Calculated properties

When an isolated slab with 3 metal-atom layers built from bulk ferroelectric Pca21 HfO2 in the (010) orientation (polar axis c, bare) is calculated with r2SCAN+rVV10 (remark: not checked against measurements; it may have no barrier to the lower form; only metastable), the surface stress along the cell's 5.04 Å edge (positive if tensile) is -0.78 N/m, the surface stress perpendicular to the cell's 5.04 Å edge (positive if tensile) is -0.94 N/m and the magnitude of the shear surface stress along the cell's 5.04 Å edge is 0.44 N/m.